DFT results

| crystal | case | functional | remark | energy change on adsorption of the intact molecule (negative if bound) [eV] |
|---|---|---|---|---|
| methylated amorphous SiO2 with 2.8 Si-CH3/nm² and 1.4 OH/nm² (model of SiOCH) | H2O adsorbed on a full inhibitor layer of acetic acid (bound by AcOH + OH* → C2H3O2* + H2O; 0.7 per nm²), 1.45 nm² cell | rev-vdW-DF2//r2SCAN+rVV10 | r2SCAN+rVV10 missed its lab check on layers' densities and losses; one patch of a glass that a learned potential made; the slab may have a lower form | -0.48 |